First-principles data

r2SCAN gives CdHgC2N4 (R-3m, #166) (2/2 superlattice) a mean atomic volume of 14 Å³ per atom.

r2SCAN gives Pt2Rh2CuAl3 (Pmm2, #25) (2/2 superlattice) a mean atomic volume of 14 Å³ per atom.

PBEsol predicts that MoW3 (Immm) has a mean atomic volume of 16 Å³ per atom.

r2SCAN gives PdPtSi (P4/nmm) a mean atomic volume of 15 Å³ per atom.

PBEsol predicts that ZrTiNb4Cd2 (Pmmm, #47) (2/2 superlattice) has a mean atomic volume of 18 Å³ per atom.

PET-OMAD-S (machine-learned potential) gives IrSnPb (P4/nmm, #129) (1/1 superlattice) a mean atomic volume of 23 Å³ per atom.

PBEsol gives Hf6SnGeN2 (Amm2, #38) (1/1 superlattice) a mean atomic volume of 16 Å³ per atom.

EAM (force field) predicts that Pt2Mg3Ag3 (R-3m, #166) (1/1 superlattice) has a mean atomic volume of 18 Å³ per atom.